ZB GaAs, B dopant on a Ga site adjacent to a vacancy on the Ga sublattice, charge -1, spin 1, about Cs symmetry, nucleus: As with 4 Ga at 2.45 to 2.48 Å, 7.9 Å from the atom with the most spin, mean of 2 alike by PBEsol on HSE06 geometries (remark: the isotropic part lacks core polarization; in a test radical the isotropic part was over 25% off the all-electron value) → isotropic ⁷⁵As hyperfine coupling a 7.68 MHz, axial ⁷⁵As hyperfine coupling b (A∥ = a + 2b) 7.71 MHz
rutile GeO2 (space group P42/mnm), As on Ge's site next to Si on Ge's site, charge 0, spin 1/2, about C2v symmetry, nucleus: As with 6 O at 1.94 to 1.95 Å, part of the defect and with the most spin by HSE06 (remark: this charge is never the stable one; the isotropic part lacks core polarization; in a test radical the isotropic part was over 25% off the all-electron value) → isotropic ⁷⁵As hyperfine coupling a 8186 MHz, axial ⁷⁵As hyperfine coupling b (A∥ = a + 2b) -3.80 MHz
wurtzite GaN (space group P6_3mc, No. 186), As dopant on a N site adjacent to a B dopant on a Ga site, charge +1, spin 1/2, about Cs symmetry, nucleus: As with 1 B at 2.22 Å and 3 Ga at 2.30 to 2.31 Å, part of the defect and with the most spin by HSE06 (remark: the isotropic part lacks core polarization; in a test radical the isotropic part was over 25% off the all-electron value) → isotropic ⁷⁵As hyperfine coupling a 124 MHz, axial ⁷⁵As hyperfine coupling b (A∥ = a + 2b) 167 MHz
4H-SiC, As dopant on a Si site adjacent to a vanadium dopant on a Si site, 4H polytype, charge +1, spin 1/2, on the hexagonal site of Si and the quasi-cubic site of Si, about Cs symmetry, nucleus: As with 4 C at 1.91 to 1.93 Å, part of the defect, 3.17 Å from the atom with the most spin by PBEsol on HSE06 geometries (remark: the isotropic part lacks core polarization; in a test radical the isotropic part was over 25% off the all-electron value) → isotropic ⁷⁵As hyperfine coupling a 247 MHz, axial ⁷⁵As hyperfine coupling b (A∥ = a + 2b) 7.13 MHz